First-principles data

RPBE//r²SCAN+rVV10 predicts that H-covered Si(111) at 3.9 H atoms/nm², starting from the clean (2×2) reconstruction with adatoms and rest atoms (cell area 1.53 nm²) (remark: r2SCAN+rVV10 missed its lab check on level shifts) has a surface-modification-induced change in vacuum level relative to the electrostatic potential at the slab center of -0.34 eV.

RPBE//r²SCAN+rVV10 predicts that HCl-adsorbed anatase TiO2(101) (5.2 HCl/nm², initially bare) (cell area 1.16 nm²) has a surface-modification-induced change in vacuum level relative to the electrostatic potential at the slab center of 0.83 eV.

HSE06//r²SCAN+rVV10 gives structurally rearranged OH-functionalized amorphous Al2O3 that has adsorbed 7.2 HF molecules per square nanometer (cell area 1.11 nm²) (remark: a rebuilt layer, which a real surface needn't reach; one patch of a glass that a learned potential made) a surface-modification-induced change in vacuum level relative to the electrostatic potential at the slab center of 1.67 eV.

HSE06//r²SCAN+rVV10 gives GaN(0001) with 75% of the surface Ga atoms terminated by NH2 and 25% by NH3, after replacement of 8.6 NH2/nm² with F (cell area 1.05 nm²) (remark: the polar slab has an unscreened field) a surface-modification-induced change in vacuum level relative to the electrostatic potential at the slab center of 2.11 eV.